r2SCAN on HSE06 geometries gives a Fe dopant on a Si site in alpha-quartz silicon(IV) oxide (charge state +1, total spin 3/2, approximate point group C2) a summed spin population Σρ(Fe) of 2.39 electrons, a summed spin population Σρ(O) of 0.56 electrons and a summed spin population Σρ(Si) of 0.05 electrons.

HISS predicts that Cl on O's site in amorphous In-Ga oxide (In:Ga = 2:1) (at an O site originally bonded to Ga at 1.85 Å, Ga at 1.87 Å, In at 2.30 Å, Fermi level at the conduction band minimum, against ½Cl2 and ½O2) (remark: a learned potential made the glass; not checked against measurements; one site in one model; may include the glass's own relaxation) has an energy required to form the defect in charge state +1 of 1.69 eV.

transition-state theory on r2SCAN+rVV10 gives the reaction Na-O + H2O → Na-OH + H-O of one molecule with one Na-O bond in amorphous Na2Si2O5 (at one 2.33 Å bond picked as typical, with the attacked Na bonded to 5 O, and the leaving O to 1 Si and 3 Na at angles of 94°, 101° and 113° to the bond) (remark: not checked against measurements; a learned potential made the glass; other bonds change too; the search is unsure in glasses with a metal; the attacked bond doesn't fully break; no tunnelling or back reaction) a log10 of the rate constant in s⁻¹ from the pre-reaction complex at 400 °C of 2.9, a log10(r/s⁻¹) for the per-bond rate r at 400 °C and an equilibrium gas pressure of 1 bar of 0.4, a log10 of the rate constant in s⁻¹ from the pre-reaction complex at 900 °C of 7.5 and a log10(r/s⁻¹) for the per-bond rate r at 900 °C and an equilibrium gas pressure of 1 bar of 2.4.

PBE0-D3(BJ)//ωB97X-D3(BJ) predicts that GaF3(C2H4) → GaF3 + C2H4 (gas phase) (remark: not checked against measurements) has a bond dissociation energy D_0 of 0.72 eV.